Simulation summary

Compound; Case; Method; Remark; Result
the bcc W(110) / 4 atomic planes of W2N (fcc metal with ordered N in half of its octahedral holes)(001) / bcc W(110) junction; listed from the bottom up, matched at 8:3:8 surface cells, strained by up to 3%, each crystal's close-packed rows turned from the last one's by 8° then 8°; PBEsol + Landauer transport; "the same calculation in r2SCAN missed its lab check on sharp joins of pure metals; an idealized interface; a layer is distorted or partly rebuilt; a lower structure may exist"; "specific resistance 2.42 fΩ m²; mean electron reflection probability 68.5 %; Landauer conductance per area 0.2833 ×10¹⁵ S/m²"
body-centred cubic W(110) contact with a 3-atomic-layer rocksalt-structure TiN(111) interlayer, N-terminated; bottom layer first, 10, 9 and 10 surface cells matched in that order, strain at most 1.3%, close-packed rows parallel; r2SCAN + Landauer transport; "this method missed its lab check on sharp joins of pure metals; an idealized interface"; "specific resistance 2.69 fΩ m²; mean electron reflection probability 68.6 %; Landauer conductance per area 0.2553 ×10¹⁵ S/m²"
CsCl-type NiAl(110) / 4 atomic planes of bcc W(110) / CsCl-type NiAl(110) junction; written from the bottom layer up, lattice-matched with 4:6:4 surface cells, strains up to 2.9%, close-packed rows misoriented by 16° at the lower interface and 16° at the upper; PBEsol + Landauer transport; "the same calculation in r2SCAN missed its lab check on sharp joins of pure metals; an idealized interface"; "specific resistance 2.44 fΩ m²; mean electron reflection probability 71.8 %; Landauer conductance per area 0.2947 ×10¹⁵ S/m²"
the fcc Ir(111) / 6.9 B atoms per nm² / fcc Ir(111) junction; listed from the bottom up, close-packed rows parallel, the two leads twinned; r2SCAN + Landauer transport; "this method missed its lab check on sharp joins of pure metals; an idealized interface"; "specific resistance 0.766 fΩ m²; mean electron reflection probability 59.2 %; Landauer conductance per area 0.7729 ×10¹⁵ S/m²"
the asymmetric 61° grain boundary (-5 5 -2)/(-1 1 1) in θ-CuAl2; -; PBEsol + Landauer transport; the same calculation in r2SCAN missed its lab check on pure metals' clean boundaries; "specific resistance 0.435 fΩ m²; mean electron reflection probability (incident from the (-5 5 -2) grain) 28.6 %; mean electron reflection probability (incident from the (-1 1 1) grain) 31.4 %; Landauer conductance per area 0.6904 ×10¹⁵ S/m²"
the Σ9 (110) twist grain boundary in fcc Rh; -; PBEsol + Landauer transport; the same calculation in r2SCAN missed its lab check; "specific resistance 0.420 fΩ m²; mean electron reflection probability 49.1 %; Landauer conductance per area 1.170 ×10¹⁵ S/m²"
the Σ3 (55-4)/(-1-18)[1-10] asymmetric tilt grain boundary in bcc Mo; -; PBEsol + Landauer transport; the same calculation in r2SCAN missed its lab check; "specific resistance 0.772 fΩ m²; mean electron reflection probability (incident from the (55-4) grain) 48.9 %; mean electron reflection probability (incident from the (-1-18) grain) 49.9 %; Landauer conductance per area 0.6399 ×10¹⁵ S/m²"
the (22-41)[1-100] symmetric tilt grain boundary in hcp Hf; -; PBEsol + SOC + Landauer transport; "the same calculation in r2SCAN missed its lab check; may depend on the cell's size"; "specific resistance 1.18 fΩ m²; mean electron reflection probability 37.5 %; Landauer conductance per area 0.3177 ×10¹⁵ S/m²"
Σ3 (110) twist grain boundary in fcc Cu; -; PBEsol + Landauer transport; "the same calculation in r2SCAN missed its lab check; a lower structure may exist"; "specific resistance 0.118 fΩ m²; mean electron reflection probability 12.2 %; Landauer conductance per area 1.032 ×10¹⁵ S/m²"
bcc-W(110)/O/fcc-Cu(111) heterostructure with oxygen at an areal density of 15.1 atoms/nm²; bottom layer named first, 14:18 surface-cell coincidence, residual strain ≤ 1.3%, close-packed rows at 6° to those of the preceding crystal; r2SCAN + Landauer transport; "this method missed its lab check on sharp joins of pure metals; an idealized interface"; "specific resistance 6.08 fΩ m²; mean electron reflection probability (incident from the lower W) 82.6 %; mean electron reflection probability (incident from the upper Cu) 87.5 %; Landauer conductance per area 0.1399 ×10¹⁵ S/m²"
the Σ3 (111)[1-10] symmetric tilt grain boundary in bcc Ta; -; PBEsol + SOC + Landauer transport; "the same calculation in r2SCAN missed its lab check; a lower structure may exist; may depend on the cell's size"; "specific resistance 0.935 fΩ m²; mean electron reflection probability 62.1 %; Landauer conductance per area 0.6646 ×10¹⁵ S/m²"
rock-salt TiN(001) / L12 Al3Sc(111) junction; listed bottom to top, 10:3 surface-cell match, strain ≤ 1.8%, close-packed rows parallel; LAK + Landauer transport; "the same calculation in r2SCAN missed its lab check on sharp joins of pure metals; an idealized interface"; "specific resistance 2.88 fΩ m²; mean electron reflection probability (incident from the lower TiN) 79.2 %; mean electron reflection probability (incident from the upper Al3Sc) 56.4 %; Landauer conductance per area 0.2354 ×10¹⁵ S/m²"
Ta-terminated rock-salt TaN(111) / CsCl-type RuAl(110) junction; bottom layer named first, 12:8 surface-cell coincidence, residual strain ≤ 2.2%, close-packed rows at 8° to those of the preceding crystal; PBEsol + Landauer transport; "the same calculation in r2SCAN missed its lab check on sharp joins of pure metals; an idealized interface; may not be converged"; "specific resistance 2.41 fΩ m²; mean electron reflection probability (incident from the lower TaN) 80.6 %; mean electron reflection probability (incident from the upper RuAl) 76.2 %; Landauer conductance per area 0.3252 ×10¹⁵ S/m²"
L10 TiAl(101) / 4 atomic planes of hcp Ru(0001) / L10 TiAl(101) junction; stacked bottom to top, 2:4:2 surface unit cells, max. strain 2.7%, parallel close-packed directions, aligned electrodes; r2SCAN + Landauer transport; "this method missed its lab check on sharp joins of pure metals; an idealized interface; may not be converged; its magnetic state is unsure"; "specific resistance 1.79 fΩ m²; mean electron reflection probability 60.4 %; Landauer conductance per area 0.3377 ×10¹⁵ S/m²"
Σ9 (110) twist grain boundary in bcc Nb; -; LAK + Landauer transport; the same calculation in r2SCAN missed its lab check; "specific resistance 0.739 fΩ m²; mean electron reflection probability 57.7 %; Landauer conductance per area 0.7803 ×10¹⁵ S/m²"
MoSi2–TiN–MoSi2 sandwich (electrodes: C11b (110), interlayer: N-terminated NaCl-structure (111), 3 atomic planes); written from the bottom layer up, lattice-matched with 3:7:3 surface cells, strains up to 0.8%, close-packed rows misoriented by 19° at the lower interface and 19° at the upper; r2SCAN + Landauer transport; "this method missed its lab check on sharp joins of pure metals; an idealized interface; sensitive to the cell, as the crystal has few channels"; "specific resistance 19.6 fΩ m²; mean electron reflection probability 69.1 %; Landauer conductance per area 0.03529 ×10¹⁵ S/m²"
Σ21 (4-21)[11-2] symmetric tilt grain boundary in fcc Au; -; r2SCAN + Landauer transport; this method missed its lab check; "specific resistance 0.250 fΩ m²; mean electron reflection probability 18.1 %; Landauer conductance per area 0.7244 ×10¹⁵ S/m²"
the CsCl-type RuSi(110) / 3.3 O atoms per nm² / CsCl-type RuSi(110) junction; listed from the bottom up, close-packed rows parallel; LAK + Landauer transport; "the same calculation in r2SCAN missed its lab check on sharp joins of pure metals; an idealized interface; a lower structure may exist"; "specific resistance 3.32 fΩ m²; mean electron reflection probability 58.9 %; Landauer conductance per area 0.1777 ×10¹⁵ S/m²"
fcc Cu(111) / 7 atomic planes of Ta-terminated rock-salt TaN(111) / 3 atomic planes of bcc Ta(110) / fcc Cu(111) junction; listed from the bottom up, matched at 19:13:14:19 surface cells, strained by up to 3.9%, each crystal's close-packed rows turned from the last one's by 10° then 16° then 7°, the two leads aligned; PBEsol + Landauer transport; "the same calculation in r2SCAN missed its lab check on sharp joins of pure metals; an idealized interface"; "specific resistance 3.19 fΩ m²; mean electron reflection probability 78.0 %; Landauer conductance per area 0.2447 ×10¹⁵ S/m²"
(43-72) TB in hcp-Ru; -; LAK + Landauer transport; the same calculation in r2SCAN missed its lab check; "specific resistance 0.611 fΩ m²; mean electron reflection probability 48.1 %; Landauer conductance per area 0.7878 ×10¹⁵ S/m²"
Σ9(114) boundary between two fcc Ag grains tilted symmetrically about [1-10]; -; PBEsol + Landauer transport; "the same calculation in r2SCAN missed its lab check; a lower structure may exist; may depend on the cell's size"; "specific resistance 0.115 fΩ m²; mean electron reflection probability 9.10 %; Landauer conductance per area 0.7890 ×10¹⁵ S/m²"
symmetric tilt boundary on the (22-43) plane of hcp osmium, rotation axis [1-100]; -; LAK + Landauer transport; the same calculation in r2SCAN missed its lab check; "specific resistance 0.892 fΩ m²; mean electron reflection probability 53.4 %; Landauer conductance per area 0.5985 ×10¹⁵ S/m²"
Σ33 (225)[1-10] symmetric tilt grain boundary in CsCl-type NiAl; -; PBEsol + Landauer transport; "the same calculation in r2SCAN missed its lab check on pure metals' clean boundaries; a lower structure may exist; may depend on the cell's size"; "specific resistance 0.431 fΩ m²; mean electron reflection probability 30.8 %; Landauer conductance per area 0.7153 ×10¹⁵ S/m²"
Σ7 (321)[-111] symmetric tilt grain boundary in rock-salt TiC; -; PBEsol + Landauer transport; the same calculation in r2SCAN missed its lab check on pure metals' clean boundaries; "specific resistance 17.5 fΩ m²; mean electron reflection probability 85.0 %; Landauer conductance per area 0.04849 ×10¹⁵ S/m²"
the Σ13 (111) twist grain boundary in fcc Al; -; LAK + Landauer transport; the same calculation in r2SCAN missed its lab check; "specific resistance 0.314 fΩ m²; mean electron reflection probability 30.1 %; Landauer conductance per area 0.9581 ×10¹⁵ S/m²"
Σ51 (117)[1-10] symmetric tilt grain boundary in CsCl-type RhAl; -; PBEsol + Landauer transport; the same calculation in r2SCAN missed its lab check on pure metals' clean boundaries; "specific resistance 2.05 fΩ m²; mean electron reflection probability 49.1 %; Landauer conductance per area 0.2399 ×10¹⁵ S/m²"
(2 3 1) fault in CsCl-type IrAl whose displacement vector moved from the antiphase value 1/2[1 -1 1] to roughly [0.28 -0.32 0.39]; -; PBEsol + SOC + Landauer transport; "the same calculation in r2SCAN missed its lab check on pure metals' clean boundaries; it slid to another displacement vector as it relaxed"; "specific resistance 7.25 fΩ m²; mean electron reflection probability 69.1 %; Landauer conductance per area 0.09533 ×10¹⁵ S/m²"
bcc W(110) / MnP-type PtSi(010) junction; bottom layer named first, 14:3 surface-cell coincidence, residual strain ≤ 1.8%, close-packed rows at 6° to those of the preceding crystal; LAK + Landauer transport; "the same calculation in r2SCAN missed its lab check on sharp joins of pure metals; an idealized interface; a lower structure may exist"; "specific resistance 3.23 fΩ m²; mean electron reflection probability (incident from the lower W) 72.4 %; mean electron reflection probability (incident from the upper PtSi) 53.8 %; Landauer conductance per area 0.1951 ×10¹⁵ S/m²"
C40 TaSi2(0001) / 4 atomic planes of hcp Ru(0001) / C40 TaSi2(0001) junction; bottom layer first, 1, 3 and 1 surface cells matched in that order, strain at most 1.3%, close-packed rows parallel; r2SCAN + Landauer transport; "this method missed its lab check on sharp joins of pure metals; an idealized interface; a lower structure may exist"; "specific resistance 4.75 fΩ m²; mean electron reflection probability 61.4 %; Landauer conductance per area 0.1292 ×10¹⁵ S/m²"
the Σ17 (334)[1-10] symmetric tilt grain boundary in bcc W; -; PBEsol + Landauer transport; the same calculation in r2SCAN missed its lab check; "specific resistance 1.16 fΩ m²; mean electron reflection probability 51.9 %; Landauer conductance per area 0.4459 ×10¹⁵ S/m²"
the bcc W(110) / Ti-terminated C49 TiSi2(010) junction; listed from the bottom up, matched at 9:5 surface cells, strained by up to 1.8%, close-packed rows parallel; PBEsol + Landauer transport; "the same calculation in r2SCAN missed its lab check on sharp joins of pure metals; an idealized interface; may not be converged; a lower structure may exist"; "specific resistance 10.3 fΩ m²; mean electron reflection probability (incident from the lower W) 91.4 %; mean electron reflection probability (incident from the upper TiSi2) 66.6 %; Landauer conductance per area 0.07684 ×10¹⁵ S/m²"
bcc Mo(110) / Mo-terminated W5Si3-type Mo5Si3(110) junction; bottom layer named first, 18:4 surface-cell coincidence, residual strain ≤ 1.8%, close-packed rows at 7° to those of the preceding crystal; PBEsol + Landauer transport; "the same calculation in r2SCAN missed its lab check on sharp joins of pure metals; an idealized interface; may not be converged"; "specific resistance 2.57 fΩ m²; mean electron reflection probability (incident from the lower Mo) 79.0 %; mean electron reflection probability (incident from the upper Mo5Si3) 48.4 %; Landauer conductance per area 0.2475 ×10¹⁵ S/m²"